4H-silicon carbide, Ru interstitial defect, 4H polytype, charge +1, spin 1/2, about Cs symmetry, nucleus: Si with 4 C at 1.86 to 1.93 Å and 1 Ru at 2.63 Å, 2.63 Å from the atom with the most spin; HSE (remark: the isotropic part lacks core polarization); ²⁹Si A-tensor principal component of least magnitude -35.0 MHz; intermediate-magnitude principal value of the ²⁹Si hyperfine tensor -35.2 MHz; largest-magnitude principal value of the ²⁹Si hyperfine tensor -39.5 MHz